[LAK ΔSCF on r2SCAN geometries] amorphous In-Ga-Zn oxide (In:Ga:Zn = 2:2:1), O atom (of a hydroxyl; neighbours Ga at 1.86 Å (which has 4 O), In at 2.09 Å (6 O); H at 1.034 Å; 1.03 Å from the defect) at interstitial H (charge +1; as a hydroxyl; nearest metals Ga at 2.5 Å, Ga at 2.5 Å, In at 2.6 Å, Ga at 2.7 Å and In at 3.1 Å) (remark: a learned potential made the glass; without the cell's charged background, about 0.2 eV higher per unit of positive charge): ΔBE(O 1s) relative to the O mean in the defect-free film = 1.13 eV
[transition-state theory on optB88-vdW//r2SCAN+rVV10] pristine Ru(0001), reaction HfCp(NMe2)3 → C11H22HfN3* + H* (by C-H scission; HfCp(NMe2)3 = (cyclopentadienyl)tris(dimethylamido)hafnium) at a full inhibitor layer of 1,2,4-triazole (bound by triazole → C2H3N3*; 3.8 per nm²), A = 1.57 nm², P = 10 Pa (remark: not checked against measurements; with estimated vibrations): activation energy for reaction out of the adsorbed state from the Arrhenius equation at 250 °C = 1.07 eV, log10 of the rate constant from the adsorbed state in s⁻¹ at 250 °C = -2.0, log10 of the reverse rate constant in s⁻¹ at 250 °C = 11.9, log10 γ (γ = reaction probability per collision) at 250 °C = -11.7